| Compound | Symmetry | Case | Functional | E_vac − E_CBM [eV] |
|---|---|---|---|---|
| MgZn2Se2Te | Imm2 | (100) surface, 6.2 Å film | HISS | 3.1 |